Computed values

## Sc2BiO4Br(101) (space group No. 123), 10.8 Å thick layer
HSEsol results
ionization energy: 6.3 eV

## WTe2, Se substituting for Te in a sheet, 1 in 24
HSEsol results
electron affinity: 3.4 eV